Simulation summary

At the r2SCAN level, Ta4Cr3 (P6/mmm) (+2.4% uniaxial strain along [0001]) shows a density of states within about 0.2 eV of the Fermi level of 0.720 states/eV per atom, an energy relative to the unstrained cell of 8.837 meV/atom and a uniaxial stress, positive in tension of 7.564 GPa.
At the MN12-L level, ScO2 (P-1) (+3% uniaxial strain along [001]) shows a density of states within about 0.2 eV of the Fermi level of 0.286 states/eV per atom.
According to PBEsol, MnCoPtNi (Pmmm) (+1.5% biaxial strain in the (001) plane, other dimensions held) has a density of states within about 0.2 eV of the Fermi level of 1.240 states/eV per atom, a mean Fermi velocity of 2.516 10⁵ m/s, a spin polarisation near the Fermi level of 23.50 %, a largest spin moment on one atom of 2.968 μB, an energy relative to the unstrained cell of 8.454 meV/atom and a mean in-plane stress, positive in tension of 6.882 GPa.
According to rMS-RPBEl, Ag5Cu3 (P4/mmm) (+1.5% uniaxial strain along [110], other dimensions held) has a density of states within about 0.2 eV of the Fermi level of 0.279 states/eV per atom.
According to r2SCAN-L, Y2AuGe (Amm2) has a density of states within about 0.2 eV of the Fermi level of 0.417 states/eV per atom and a mean Fermi velocity of 3.723 10⁵ m/s.
According to optB88-vdW, Bi2PS (R-3m) (on the lattice of Bi2AsS) has a density of states within about 0.2 eV of the Fermi level of 0.582 states/eV per atom and a mean Fermi velocity of 7.644 10⁵ m/s.
At the PBEsol level, MgNi2B2 (I4/mmm) shows a density of states within about 0.2 eV of the Fermi level of 0.536 states/eV per atom, a shear modulus (Hill average) of 91.29 GPa, a Young's modulus (Hill average) of 237.0 GPa, an elastic constant C11 of 273.0 GPa, an elastic constant C12 of 166.7 GPa and an elastic constant C13 of 137.8 GPa.
At the r2SCAN level, Mo2GeSi3 (C2) (on the lattice of Ti2GeSi3) shows a density of states within about 0.2 eV of the Fermi level of 0.109 states/eV per atom.
At the HSE06 level, HfVGa (P4/nmm) shows a density of states within about 0.2 eV of the Fermi level of 0.628 states/eV per atom.
According to r2SCAN+D4, CaCu (Cmcm) has a density of states within about 0.2 eV of the Fermi level of 0.517 states/eV per atom, a mean Fermi velocity of 5.653 10⁵ m/s, a Drude plasma energy (mean over directions) of 4.979 eV and a resistivity times mean free path, ρλ (mean over directions) of 13.80 10⁻¹⁶ Ω m².
According to HSE06, TiMo5RuAg (Pmm2) has a density of states within about 0.2 eV of the Fermi level of 0.624 states/eV per atom.
According to optB88-vdW, CaLaAu4 (Imm2) has a density of states within about 0.2 eV of the Fermi level of 0.570 states/eV per atom.
According to LDA, B19 TiPt (Pmma) (+2% biaxial strain in the (001) plane) has a density of states within about 0.2 eV of the Fermi level of 1.112 states/eV per atom and a mean Fermi velocity of 3.135 10⁵ m/s.
According to r2SCAN, Au2Cu (I4/mmm) has a density of states within about 0.2 eV of the Fermi level of 0.285 states/eV per atom, a mean Fermi velocity of 11.05 10⁵ m/s, a Drude plasma energy (mean over directions) of 8.716 eV, a Drude plasma energy (in the basal plane) of 8.860 eV, a Drude plasma energy (along c) of 8.420 eV and a resistivity times mean free path, ρλ (mean over directions) of 8.309 10⁻¹⁶ Ω m².
According to HSE12, WC-type niobium mononitride has a density of states within about 0.2 eV of the Fermi level of 0.024 states/eV per atom.
According to r2SCAN+rVV10, BaCd2PtSi (I4mm) has a density of states within about 0.2 eV of the Fermi level of 0.395 states/eV per atom.